Calculated properties

[AM05] HfO2 (P42/nmc) (remark: doubtful: it includes the strain energy of another functional's geometry): relative total energy (Pca21 phase taken as zero) = 24.30 meV per atom
[SevenNet-0 (machine-learned potential)] cubic ZrO2 (Fm-3m): relative total energy (Pca21 phase taken as zero) = 43.09 meV per atom
[DFT-PBE] In2PAs (R3m): relative total energy (Pca21 phase taken as zero) = -117.9 meV per atom
[DFT (LDA)] ZrSe2 (P4_2/nmc, no. 137): relative total energy (Pca21 phase taken as zero) = 147.5 meV per atom